Relaxed structures from a DFT study of these cases:
- HfCl4 adsorbed on a full inhibitor layer of butanal (bound by butanal → C4H7O* + ½ H2; 5.6 per nm²) on bare TiN(100)
- the reaction HfCl4 → HfCl3* + Cl* at a full inhibitor layer of butanal (bound by butanal → C4H7O* + ½ H2; 5.6 per nm²) on bare TiN(100)
- the reaction [C4H7O]* + HfCl4 → Cl* + [C4H7O]HfCl3* at a full inhibitor layer of butanal (bound by butanal → C4H7O* + ½ H2; 5.6 per nm²) on bare TiN(100)
- HfCl4 adsorbed on a full inhibitor layer of butanal (bound by butanal → C4H7O* + ½ H2; 5.6 per nm²), less one molecule per cell, on bare TiN(100)
- the reaction [C4H7O]* + HfCl4 → Cl* + [C4H7O]HfCl3* at a full inhibitor layer of butanal (bound by butanal → C4H7O* + ½ H2; 5.6 per nm²), less one molecule per cell, on bare TiN(100)
- the reaction HfCl4 → HfCl4* (between the inhibitors) at a full inhibitor layer of butanal (bound by butanal → C4H7O* + ½ H2; 5.6 per nm²), less one molecule per cell, on bare TiN(100)
- the reaction HfCl4 → HfCl3* + Cl* at a full inhibitor layer of butanal (bound by butanal → C4H7O* + ½ H2; 5.6 per nm²), less one molecule per cell, on bare TiN(100)

They can include metastable forms and reference structures, such as a clean host or a free molecule. Learned potentials proposed many of the starting structures, and made any amorphous part.

A slab (C40Cl4H70HfN80O10Ti80), relaxed in r2SCAN+rVV10 with the first 80 atoms held:
285
Lattice="13.3585 0 0 0 13.3585 0 0 0 30" pbc="T T F"
N 0 0 6
N 6.679 0 6
Ti 4.676 0.668 6
Ti 11.355 0.668 6
N 2.672 1.336 6
N 9.351 1.336 6
Ti 0.668 2.004 6
Ti 7.347 2.004 6
N 5.343 2.672 6
N 12.023 2.672 6
Ti 3.34 3.34 6
Ti 10.019 3.34 6
N 1.336 4.008 6
N 8.015 4.008 6
Ti 6.011 4.676 6
Ti 12.691 4.676 6
N 4.008 5.343 6
N 10.687 5.343 6
Ti 2.004 6.011 6
Ti 8.683 6.011 6
N 0 6.679 6
N 6.679 6.679 6
Ti 4.676 7.347 6
Ti 11.355 7.347 6
N 2.672 8.015 6
N 9.351 8.015 6
Ti 0.668 8.683 6
Ti 7.347 8.683 6
N 5.343 9.351 6
N 12.023 9.351 6
Ti 3.34 10.019 6
Ti 10.019 10.019 6
N 1.336 10.687 6
N 8.015 10.687 6
Ti 6.011 11.355 6
Ti 12.691 11.355 6
N 4.008 12.023 6
N 10.687 12.023 6
Ti 2.004 12.691 6
Ti 8.683 12.691 6
Ti 0 0 8.112
Ti 6.679 0 8.112
N 4.676 0.668 8.112
N 11.355 0.668 8.112
Ti 2.672 1.336 8.112
Ti 9.351 1.336 8.112
N 0.668 2.004 8.112
N 7.347 2.004 8.112
Ti 5.343 2.672 8.112
Ti 12.023 2.672 8.112
N 3.34 3.34 8.112
N 10.019 3.34 8.112
Ti 1.336 4.008 8.112
Ti 8.015 4.008 8.112
N 6.011 4.676 8.112
N 12.691 4.676 8.112
Ti 4.008 5.343 8.112
Ti 10.687 5.343 8.112
N 2.004 6.011 8.112
N 8.683 6.011 8.112
Ti 0 6.679 8.112
Ti 6.679 6.679 8.112
N 4.676 7.347 8.112
N 11.355 7.347 8.112
Ti 2.672 8.015 8.112
Ti 9.351 8.015 8.112
N 0.668 8.683 8.112
N 7.347 8.683 8.112
Ti 5.343 9.351 8.112
Ti 12.023 9.351 8.112
N 3.34 10.019 8.112
N 10.019 10.019 8.112
Ti 1.336 10.687 8.112
Ti 8.015 10.687 8.112
N 6.011 11.355 8.112
N 12.691 11.355 8.112
Ti 4.008 12.023 8.112
Ti 10.687 12.023 8.112
N 2.004 12.691 8.112
N 8.683 12.691 8.112
Ti 4.666 0.649 10.223
Ti 11.366 0.66 10.219
N 2.674 1.342 10.23
N 9.351 1.331 10.242
Ti 0.669 1.988 10.222
Ti 7.349 2.024 10.214
N 5.338 2.665 10.242
N 12.022 2.677 10.227
Ti 3.348 3.365 10.218
Ti 10.002 3.352 10.209
N 1.328 4.006 10.249
Ti 6.013 4.666 10.233
Ti 12.678 4.712 10.21
Ti 2.014 6.007 10.239
Ti 8.709 6.007 10.228
Ti 4.672 7.346 10.233
Ti 11.354 7.356 10.231
Ti 0.641 8.666 10.227
Ti 7.358 8.712 10.229
Ti 3.372 10.036 10.217
Ti 10.03 9.996 10.228
N 1.338 10.677 10.235
Ti 6.004 11.33 10.218
Ti 12.687 11.361 10.229
N 10.683 12.016 10.235
Ti 1.995 12.69 10.222
Ti 8.678 12.67 10.22
N 6.678 13.356 10.234
N 8.012 4.013 10.265
N 4.012 5.348 10.271
N 10.688 5.35 10.263
N 0.003 6.683 10.275
N 6.689 6.684 10.261
N 2.669 8.023 10.26
N 9.35 8.012 10.275
N 5.349 9.342 10.268
N 12.024 9.352 10.274
N 8.02 10.688 10.269
N 4.008 12.026 10.263
N 0.001 13.356 10.264
Ti 6.67 0.001 12.207
Ti 2.664 1.329 12.211
Ti 12.033 2.651 12.198
N 12.679 4.655 12.243
Ti 1.331 10.696 12.208
Ti 10.694 12.042 12.219
N 4.672 0.675 12.327
N 11.349 0.674 12.339
Ti 9.337 1.333 12.299
N 0.666 2.004 12.338
N 7.325 1.98 12.288
Ti 5.34 2.679 12.303
N 3.311 3.327 12.294
N 10.043 3.331 12.261
Ti 1.331 4.012 12.301
N 6.041 4.675 12.32
N 2.035 6.016 12.323
N 8.677 5.989 12.292
Ti 6.673 6.671 12.263
N 4.679 7.326 12.314
N 11.362 7.353 12.319
Ti 2.691 8.012 12.291
N 0.675 8.694 12.34
N 7.336 8.691 12.288
N 3.33 10.038 12.26
N 10.027 10.035 12.305
N 6.011 11.365 12.316
N 12.696 11.365 12.321
N 2.001 12.691 12.313
N 8.686 12.707 12.314
Ti 8.018 3.994 12.435
Ti 13.346 6.691 12.447
Ti 4.004 5.335 12.467
Ti 10.694 5.317 12.542
Ti 9.371 8.02 12.488
Ti 5.357 9.367 12.481
Ti 8.021 10.704 12.539
Ti 0.002 0.014 12.552
Ti 12.036 9.364 12.595
Ti 4.002 12.037 12.551
O 8.222 3.593 14.345
O 0.13 6.318 14.319
O 9.108 7.965 14.315
O 5.071 9.193 14.329
O 4.195 4.997 14.372
O 10.735 5.252 14.361
O 11.99 9.401 14.412
O 7.976 10.819 14.369
O 3.946 12.074 14.38
O 0.016 13.342 14.402
H 7.942 0.938 14.726
H 3.743 2.358 14.7
C 9.115 2.699 14.702
H 12.868 3.765 14.734
H 2.644 10.031 14.674
C 8.944 1.347 14.799
C 5.011 4.048 14.791
C 0.896 5.344 14.767
C 4.749 2.714 14.893
H 10.106 3.103 14.928
C 0.545 4.038 14.917
C 4.073 8.549 14.932
H 1.913 5.631 15.044
H 6.009 4.379 15.09
H 7.936 5.705 15.085
C 8.049 7.811 15.103
C 2.817 9.035 15.069
H 9.888 12.816 15.122
H 10.98 0.829 15.235
H 5.679 0.821 15.294
H 1.377 2.098 15.326
H 6.448 11.791 15.338
C 7.489 6.632 15.436
H 4.351 7.589 15.364
H 0.944 8.043 15.404
H 0.483 11.593 15.384
C 9.97 0.491 15.484
H 7.652 8.738 15.513
C 7.388 11.251 15.482
C 0.084 12.606 15.509
C 10.726 5.631 15.636
C 11.506 9.66 15.626
C 3.522 12.372 15.605
C 5.636 1.832 15.72
H 6.648 2.238 15.715
C 1.387 3.113 15.743
H 2.418 3.472 15.732
H 10.969 10.609 15.713
H 2.813 13.204 15.664
H 10.383 6.652 15.797
C 1.762 8.485 15.98
H 5.563 6.075 16.257
H 11.448 3.836 16.442
H 12.189 7.906 16.52
H 1.302 9.342 16.489
H 2.761 6.636 16.585
C 6.497 6.559 16.559
H 4.586 10.87 16.584
C 11.106 4.845 16.652
C 11.647 8.838 16.671
C 7.883 11.004 16.702
C 3.903 11.707 16.704
C 13.044 13.048 16.708
H 12.642 0.697 16.767
H 8.798 10.419 16.767
H 6.231 7.576 16.868
C 9.755 0.514 16.999
C 2.263 7.5 17.028
H 8.709 0.313 17.235
H 4.1 1.404 17.207
C 5.136 1.748 17.164
C 0.913 3.066 17.198
H 13.24 2.722 17.286
H 10.004 1.5 17.399
H 7.35 4.77 17.442
H 10.366 13.123 17.507
H 5.185 2.733 17.634
H 0.963 4.065 17.637
H 1.431 7.123 17.629
C 7.091 5.79 17.741
H 2.982 7.976 17.7
H 5.742 1.054 17.752
H 1.536 2.381 17.785
H 6.375 12.061 17.758
H 0.391 11.405 17.854
C 11.067 9.097 18.021
C 7.221 11.404 17.977
C 13.043 12.232 17.956
H 2.635 12.803 17.999
C 11.114 5.271 18.081
H 8.01 6.27 18.087
H 10.665 10.116 18.064
H 12.06 11.761 18.086
C 3.433 12.057 18.075
H 10.614 6.239 18.177
H 10.206 8.433 18.185
H 6.009 9.618 18.215
H 12.15 5.424 18.417
H 2.161 10.313 18.363
H 6.392 5.735 18.577
H 7.918 11.982 18.596
H 4.245 12.542 18.636
H 9.421 4.065 18.713
C 6.75 10.188 18.78
C 2.959 10.848 18.88
H 10.988 3.288 18.95
C 10.458 4.243 19.002
Cl 3.573 4.97 18.961
H 7.587 9.518 18.992
H 12.929 9.546 19.049
H 3.778 10.142 19.035
H 12.45 7.852 19.132
H 0.964 0.168 19.153
C 12.073 8.877 19.151
C 13.34 13.055 19.206
H 12.6 0.493 19.325
H 6.304 10.486 19.731
H 2.588 11.152 19.861
H 10.474 4.573 20.043
H 11.618 9.049 20.128
H 13.31 12.435 20.105
Cl 3.316 1.5 20.407
Hf 2.667 3.696 20.65
Cl 0.369 3.864 20.682
Cl 3.481 4.472 22.655

A slab (C40H70N80O10Ti80), relaxed in r2SCAN+rVV10 with the first 80 atoms held:
280
Lattice="13.3585 0 0 0 13.3585 0 0 0 27.5" pbc="T T F"
N 0 0 6
N 6.679 0 6
Ti 4.676 0.668 6
Ti 11.355 0.668 6
N 2.672 1.336 6
N 9.351 1.336 6
Ti 0.668 2.004 6
Ti 7.347 2.004 6
N 5.343 2.672 6
N 12.023 2.672 6
Ti 3.34 3.34 6
Ti 10.019 3.34 6
N 1.336 4.008 6
N 8.015 4.008 6
Ti 6.011 4.676 6
Ti 12.691 4.676 6
N 4.008 5.343 6
N 10.687 5.343 6
Ti 2.004 6.011 6
Ti 8.683 6.011 6
N 0 6.679 6
N 6.679 6.679 6
Ti 4.676 7.347 6
Ti 11.355 7.347 6
N 2.672 8.015 6
N 9.351 8.015 6
Ti 0.668 8.683 6
Ti 7.347 8.683 6
N 5.343 9.351 6
N 12.023 9.351 6
Ti 3.34 10.019 6
Ti 10.019 10.019 6
N 1.336 10.687 6
N 8.015 10.687 6
Ti 6.011 11.355 6
Ti 12.691 11.355 6
N 4.008 12.023 6
N 10.687 12.023 6
Ti 2.004 12.691 6
Ti 8.683 12.691 6
Ti 0 0 8.112
Ti 6.679 0 8.112
N 4.676 0.668 8.112
N 11.355 0.668 8.112
Ti 2.672 1.336 8.112
Ti 9.351 1.336 8.112
N 0.668 2.004 8.112
N 7.347 2.004 8.112
Ti 5.343 2.672 8.112
Ti 12.023 2.672 8.112
N 3.34 3.34 8.112
N 10.019 3.34 8.112
Ti 1.336 4.008 8.112
Ti 8.015 4.008 8.112
N 6.011 4.676 8.112
N 12.691 4.676 8.112
Ti 4.008 5.343 8.112
Ti 10.687 5.343 8.112
N 2.004 6.011 8.112
N 8.683 6.011 8.112
Ti 0 6.679 8.112
Ti 6.679 6.679 8.112
N 4.676 7.347 8.112
N 11.355 7.347 8.112
Ti 2.672 8.015 8.112
Ti 9.351 8.015 8.112
N 0.668 8.683 8.112
N 7.347 8.683 8.112
Ti 5.343 9.351 8.112
Ti 12.023 9.351 8.112
N 3.34 10.019 8.112
N 10.019 10.019 8.112
Ti 1.336 10.687 8.112
Ti 8.015 10.687 8.112
N 6.011 11.355 8.112
N 12.691 11.355 8.112
Ti 4.008 12.023 8.112
Ti 10.687 12.023 8.112
N 2.004 12.691 8.112
N 8.683 12.691 8.112
Ti 4.666 0.649 10.223
Ti 11.366 0.66 10.218
N 2.674 1.342 10.23
N 9.352 1.331 10.241
Ti 0.669 1.988 10.221
Ti 7.349 2.024 10.214
N 5.338 2.665 10.242
N 12.022 2.677 10.227
Ti 3.348 3.364 10.217
Ti 10.002 3.352 10.209
N 1.328 4.006 10.249
Ti 6.013 4.666 10.233
Ti 12.678 4.712 10.21
Ti 2.013 6.006 10.238
Ti 8.709 6.007 10.229
Ti 4.673 7.346 10.232
Ti 11.354 7.356 10.231
Ti 0.641 8.667 10.226
Ti 7.358 8.712 10.23
Ti 3.372 10.037 10.218
Ti 10.031 9.996 10.229
N 1.338 10.678 10.235
Ti 6.003 11.331 10.219
Ti 12.687 11.361 10.229
N 10.683 12.017 10.235
Ti 1.996 12.69 10.222
Ti 8.678 12.671 10.219
N 6.678 13.356 10.234
N 8.012 4.013 10.265
N 4.012 5.348 10.271
N 10.688 5.35 10.262
N 0.003 6.684 10.274
N 6.689 6.684 10.26
N 2.669 8.023 10.259
N 9.35 8.012 10.276
N 5.349 9.343 10.268
N 12.024 9.353 10.273
N 8.02 10.688 10.269
N 4.008 12.026 10.263
N 0.001 13.356 10.263
Ti 6.67 0.001 12.206
Ti 2.664 1.33 12.211
Ti 12.032 2.651 12.198
N 12.68 4.655 12.243
Ti 1.331 10.696 12.208
Ti 10.695 12.042 12.219
N 4.672 0.674 12.328
N 11.349 0.674 12.34
Ti 9.337 1.333 12.298
N 0.666 2.004 12.339
N 7.325 1.98 12.289
Ti 5.34 2.678 12.304
N 3.311 3.326 12.292
N 10.044 3.331 12.261
Ti 1.33 4.012 12.301
N 6.041 4.675 12.32
N 2.034 6.016 12.323
N 8.677 5.989 12.293
Ti 6.674 6.671 12.262
N 4.679 7.326 12.315
N 11.362 7.354 12.319
Ti 2.69 8.011 12.287
N 0.676 8.694 12.34
N 7.336 8.691 12.289
N 3.328 10.038 12.263
N 10.027 10.035 12.307
N 6.01 11.365 12.317
N 12.696 11.365 12.322
N 2.001 12.691 12.315
N 8.686 12.707 12.315
Ti 8.018 3.992 12.435
Ti 13.346 6.692 12.449
Ti 4.004 5.334 12.463
Ti 10.693 5.318 12.54
Ti 9.371 8.021 12.49
Ti 5.356 9.368 12.481
Ti 8.021 10.705 12.539
Ti 0.002 0.015 12.554
Ti 12.037 9.364 12.595
Ti 4.001 12.038 12.557
O 8.223 3.592 14.346
O 0.128 6.323 14.318
O 9.109 7.968 14.319
O 5.072 9.201 14.328
O 4.193 4.992 14.369
O 10.737 5.252 14.359
O 11.996 9.401 14.413
O 7.977 10.82 14.368
O 3.948 12.076 14.385
O 0.015 13.344 14.403
H 7.947 0.937 14.732
H 3.741 2.351 14.698
C 9.118 2.7 14.701
H 2.628 10.01 14.714
C 8.949 1.348 14.803
H 12.862 3.773 14.75
C 5.01 4.041 14.782
C 0.895 5.348 14.769
C 4.748 2.708 14.887
H 10.11 3.105 14.921
C 0.54 4.046 14.932
C 4.085 8.545 14.936
H 1.914 5.636 15.039
H 6.01 4.37 15.077
H 7.955 5.703 15.092
C 8.048 7.809 15.103
C 2.827 9.015 15.099
H 9.898 12.819 15.119
H 10.987 0.834 15.234
H 5.677 0.818 15.309
H 1.356 2.103 15.346
H 6.466 11.808 15.348
C 7.499 6.627 15.441
H 4.374 7.581 15.352
H 0.482 11.598 15.389
C 9.979 0.493 15.484
H 0.983 7.978 15.458
H 7.637 8.735 15.502
C 7.401 11.255 15.486
C 0.092 12.614 15.513
C 10.723 5.64 15.631
C 11.51 9.671 15.623
C 3.526 12.368 15.612
C 5.632 1.833 15.723
H 6.644 2.24 15.718
H 2.42 3.468 15.718
H 10.974 10.621 15.701
H 2.803 13.188 15.673
C 1.386 3.121 15.755
H 10.388 6.665 15.783
C 1.8 8.434 16.023
H 5.538 6.101 16.174
H 11.421 3.844 16.46
C 6.474 6.54 16.531
H 12.188 7.925 16.537
H 1.328 9.276 16.545
H 2.832 6.593 16.606
H 4.619 10.886 16.589
C 11.084 4.859 16.657
C 11.648 8.858 16.677
C 7.899 10.997 16.702
C 3.923 11.713 16.71
C 13.07 13.063 16.716
H 12.677 0.716 16.778
H 8.807 10.4 16.757
H 6.229 7.55 16.876
C 9.768 0.51 16.999
C 2.339 7.455 17.06
H 8.723 0.307 17.238
H 4.097 1.398 17.206
C 5.125 1.762 17.166
C 0.944 3.09 17.221
H 13.259 2.785 17.322
H 10.017 1.495 17.403
H 7.275 4.698 17.354
H 10.381 13.118 17.503
H 5.15 2.756 17.62
H 1.042 4.084 17.666
C 6.992 5.698 17.698
H 1.526 7.075 17.684
H 3.071 7.942 17.71
H 5.743 1.091 17.768
H 1.554 2.389 17.797
H 6.41 12.066 17.774
H 0.43 11.421 17.855
C 11.06 9.133 18.021
C 7.252 11.398 17.983
C 13.079 12.245 17.963
H 2.638 12.784 18.005
C 11.075 5.3 18.081
H 7.883 6.154 18.138
H 10.666 10.154 18.053
H 12.099 11.77 18.098
C 3.446 12.051 18.082
H 10.566 6.266 18.158
H 10.192 8.476 18.183
H 6.029 9.62 18.22
H 2.193 10.291 18.35
H 12.106 5.466 18.426
H 6.236 5.589 18.479
H 7.959 11.966 18.599
H 9.382 4.093 18.711
H 4.249 12.541 18.651
C 6.776 10.184 18.784
C 2.983 10.829 18.876
H 10.95 3.325 18.968
C 10.416 4.278 19.007
H 7.609 9.507 18.99
H 3.808 10.131 19.027
H 12.918 9.573 19.06
H 0.999 0.183 19.164
H 12.422 7.885 19.155
C 12.054 8.913 19.161
C 0.019 13.063 19.216
H 12.634 0.497 19.34
H 6.336 10.481 19.738
H 2.603 11.119 19.858
H 10.421 4.62 20.044
H 11.592 9.099 20.132
H 13.352 12.438 20.11

A slab (C40H70N80O10Ti80), relaxed in r2SCAN+rVV10 with the first 80 atoms held:
280
Lattice="13.3585 0 0 0 13.3585 0 0 0 27.5" pbc="T T F"
N 0 0 6
N 6.679 0 6
Ti 4.676 0.668 6
Ti 11.355 0.668 6
N 2.672 1.336 6
N 9.351 1.336 6
Ti 0.668 2.004 6
Ti 7.347 2.004 6
N 5.343 2.672 6
N 12.023 2.672 6
Ti 3.34 3.34 6
Ti 10.019 3.34 6
N 1.336 4.008 6
N 8.015 4.008 6
Ti 6.011 4.676 6
Ti 12.691 4.676 6
N 4.008 5.343 6
N 10.687 5.343 6
Ti 2.004 6.011 6
Ti 8.683 6.011 6
N 0 6.679 6
N 6.679 6.679 6
Ti 4.676 7.347 6
Ti 11.355 7.347 6
N 2.672 8.015 6
N 9.351 8.015 6
Ti 0.668 8.683 6
Ti 7.347 8.683 6
N 5.343 9.351 6
N 12.023 9.351 6
Ti 3.34 10.019 6
Ti 10.019 10.019 6
N 1.336 10.687 6
N 8.015 10.687 6
Ti 6.011 11.355 6
Ti 12.691 11.355 6
N 4.008 12.023 6
N 10.687 12.023 6
Ti 2.004 12.691 6
Ti 8.683 12.691 6
Ti 0 0 8.112
Ti 6.679 0 8.112
N 4.676 0.668 8.112
N 11.355 0.668 8.112
Ti 2.672 1.336 8.112
Ti 9.351 1.336 8.112
N 0.668 2.004 8.112
N 7.347 2.004 8.112
Ti 5.343 2.672 8.112
Ti 12.023 2.672 8.112
N 3.34 3.34 8.112
N 10.019 3.34 8.112
Ti 1.336 4.008 8.112
Ti 8.015 4.008 8.112
N 6.011 4.676 8.112
N 12.691 4.676 8.112
Ti 4.008 5.343 8.112
Ti 10.687 5.343 8.112
N 2.004 6.011 8.112
N 8.683 6.011 8.112
Ti 0 6.679 8.112
Ti 6.679 6.679 8.112
N 4.676 7.347 8.112
N 11.355 7.347 8.112
Ti 2.672 8.015 8.112
Ti 9.351 8.015 8.112
N 0.668 8.683 8.112
N 7.347 8.683 8.112
Ti 5.343 9.351 8.112
Ti 12.023 9.351 8.112
N 3.34 10.019 8.112
N 10.019 10.019 8.112
Ti 1.336 10.687 8.112
Ti 8.015 10.687 8.112
N 6.011 11.355 8.112
N 12.691 11.355 8.112
Ti 4.008 12.023 8.112
Ti 10.687 12.023 8.112
N 2.004 12.691 8.112
N 8.683 12.691 8.112
N 6.679 -0.001 10.231
Ti 4.667 0.651 10.218
Ti 11.37 0.657 10.222
N 2.674 1.341 10.227
N 9.354 1.331 10.241
Ti 0.668 1.984 10.22
Ti 7.349 2.025 10.209
N 5.339 2.667 10.24
N 12.022 2.675 10.226
Ti 3.345 3.363 10.212
Ti 10.004 3.352 10.208
N 1.327 4.006 10.25
Ti 6.016 4.672 10.234
Ti 12.678 4.708 10.209
Ti 2.012 6.014 10.24
Ti 8.706 6.005 10.23
Ti 4.671 7.342 10.234
Ti 11.356 7.355 10.229
Ti 0.645 8.669 10.23
Ti 7.352 8.709 10.233
Ti 3.37 10.031 10.228
Ti 10.032 9.998 10.228
N 1.34 10.677 10.242
Ti 6.006 11.334 10.214
Ti 12.69 11.361 10.231
N 10.685 12.016 10.236
Ti 1.993 12.689 10.223
Ti 8.68 12.672 10.217
N 8.012 4.013 10.264
N 4.011 5.347 10.267
N 10.688 5.349 10.261
N 0.003 6.683 10.273
N 6.689 6.684 10.267
N 2.669 8.024 10.267
N 9.35 8.012 10.273
N 5.347 9.342 10.269
N 12.025 9.352 10.274
N 8.021 10.688 10.268
N 4.007 12.025 10.264
N 0.002 13.354 10.267
Ti 6.673 0.004 12.201
Ti 2.663 1.333 12.207
Ti 12.033 2.648 12.196
N 12.678 4.65 12.242
Ti 1.333 10.7 12.219
Ti 10.697 12.041 12.22
N 4.675 0.68 12.317
N 11.352 0.671 12.348
Ti 9.336 1.334 12.296
N 0.667 2.003 12.331
N 7.325 1.982 12.283
Ti 5.342 2.673 12.302
N 3.309 3.321 12.282
N 10.043 3.327 12.261
Ti 1.33 4.014 12.302
N 6.041 4.674 12.323
N 2.028 6.012 12.328
N 8.681 5.983 12.286
Ti 6.674 6.67 12.292
N 4.68 7.322 12.315
N 11.359 7.351 12.316
Ti 2.688 8.01 12.325
N 0.674 8.694 12.346
N 7.334 8.7 12.289
N 3.33 10.043 12.287
N 10.027 10.035 12.305
N 6.013 11.372 12.303
N 12.697 11.366 12.322
N 2.003 12.694 12.318
N 8.686 12.707 12.312
Ti 8.017 3.992 12.435
Ti 4.004 5.327 12.439
Ti 13.342 6.69 12.44
Ti 10.692 5.313 12.547
Ti 9.379 8.021 12.462
Ti 5.36 9.362 12.453
Ti 8.02 10.712 12.537
Ti 4.011 12.049 12.54
Ti 0.006 0.012 12.601
Ti 12.035 9.361 12.596
O 8.216 3.592 14.346
O 4.149 4.957 14.345
O 0.084 6.313 14.314
O 9.093 7.928 14.301
O 5.092 9.24 14.334
O 0.029 0.021 14.424
O 10.73 5.239 14.364
O 11.96 9.371 14.414
O 7.972 10.819 14.368
O 3.978 12.161 14.382
H 7.882 0.947 14.695
H 3.744 2.312 14.694
C 9.09 2.681 14.703
H 12.916 3.723 14.737
C 8.892 1.332 14.786
C 4.981 4.028 14.771
C 0.869 5.371 14.782
C 4.744 2.691 14.882
H 10.086 3.064 14.942
C 0.578 4.05 14.927
H 3.467 7.106 14.852
C 7.935 7.804 14.935
C 3.893 9.185 14.87
C 3.08 8.108 15.029
H 9.85 12.793 15.034
H 5.968 4.38 15.079
H 1.866 5.695 15.093
H 7.811 5.697 15.072
H 7.466 8.744 15.213
H 3.512 10.141 15.223
H 10.902 0.816 15.291
C 7.322 6.648 15.271
H 5.679 0.822 15.373
H 1.512 2.168 15.388
H 0.966 7.894 15.433
H 6.638 11.954 15.44
C 9.89 0.444 15.465
C 7.453 11.228 15.522
C 3.407 12.485 15.54
H 2.509 13.105 15.465
C 10.632 5.574 15.647
C 11.393 9.563 15.603
C 5.633 1.852 15.749
H 6.642 2.263 15.733
H 2.476 3.598 15.747
H 10.76 10.452 15.669
C 13.203 13.325 15.744
C 1.463 3.192 15.78
H 10.204 6.56 15.82
H 5.274 6.25 15.85
C 1.867 8.28 15.907
H 0 11.258 15.915
H 1.695 9.353 16.054
H 13.05 0.936 16.216
C 6.187 6.69 16.254
H 11.454 3.813 16.438
H 5.945 7.735 16.467
H 12.181 7.864 16.524
C 13.199 12.19 16.451
C 11.019 4.785 16.658
C 11.561 8.749 16.651
H 8.657 10.013 16.7
C 7.871 10.764 16.706
H 4.737 11.405 16.725
C 3.861 12.05 16.724
C 9.609 0.359 16.966
H 8.559 0.118 17.143
H 4.078 1.509 17.229
C 5.117 1.84 17.189
C 1.003 3.165 17.239
H 2.263 6.539 17.156
H 13.343 2.785 17.342
H 6.826 4.921 17.347
C 2.065 7.608 17.268
H 9.818 1.319 17.443
H 10.214 12.943 17.442
C 6.567 5.965 17.547
H 5.169 2.846 17.613
H 1.016 4.176 17.654
H 5.708 1.167 17.817
H 1.66 2.534 17.844
H 2.918 8.043 17.796
H 1.177 7.72 17.897
H 6.569 11.954 17.902
C 12.933 12.095 17.917
H 2.301 12.922 17.864
H 7.44 6.431 18.013
C 10.887 8.957 17.969
H 10.467 9.967 18.014
C 7.305 11.152 18.028
C 3.212 12.339 18.034
C 10.883 5.153 18.096
H 10.026 8.277 18.056
H 11.994 11.543 18.059
H 10.387 6.124 18.177
H 5.84 9.553 18.163
H 2.241 10.403 18.229
H 12.086 0.706 18.297
H 5.745 5.978 18.267
H 0.335 11.451 18.37
H 9.109 3.96 18.481
H 11.878 5.271 18.547
H 0.454 0.593 18.623
C 12.868 0.05 18.682
C 6.672 9.956 18.745
H 8.099 11.563 18.666
H 3.871 12.963 18.653
C 2.892 11.06 18.809
H 10.624 3.139 18.868
C 10.109 4.104 18.896
H 7.402 9.152 18.867
H 3.806 10.503 19.028
H 12.201 7.696 19.144
H 12.671 9.394 19.131
C 11.815 8.717 19.158
H 6.304 10.232 19.735
H 12.653 13.224 19.736
H 2.401 11.283 19.759
H 10.009 4.397 19.943
H 11.292 8.864 20.105
